Simulation summary

r²SCAN gives Mg on Hf's site next to interstitial Li in monoclinic HfO2 [P21/c] (charge -1) (remark: such values missed their lab check, which had only other elements) an initial-state Hf 4f core-level binding energy shift relative to the pristine crystal for an atom 3.1 Å from the defect center of -0.30 eV, an initial-state Hf 4f core-level binding energy shift relative to the pristine crystal for an atom 3.3 Å from the defect center of -0.24 eV, an initial-state Hf 4f core-level binding energy shift relative to the pristine crystal for an atom 3.5 Å from the defect center of -0.13 eV, an initial-state Hf 4f core-level binding energy shift relative to the pristine crystal for an atom 3.8 Å from the defect center of -0.06 eV and an initial-state Hf 4f core-level binding energy shift relative to the pristine crystal for an atom 4.1 Å from the defect center of -0.35 eV.